ordered W₀.₇₅Mo₀.₂₅O₂ [#8] | DFT-r2SCAN | lattice constant a: 14.51 Å | lattice constant b: 2.832 Å | lattice constant c: 10.03 Å
PtCu [#26] | v2-sregTM | density of states within about 0.4 eV of the Fermi level: 0.696 states/eV per atom
Cu₄CoSi₂S₇ [#5] | DFT-PBEsol (remark: not the ground state) | magnetic moment: 0.21 μB per atom
LiNbO3-type MgTiO₃ [#161] | GW (G0W0@r²SCAN) | theoretical widest gap near the Fermi level: 5.702 eV | theoretical gap between filled and empty levels: 5.702 eV; vs lab value: MgTiO3 (geikielite, R-3): band gap 3.7 eV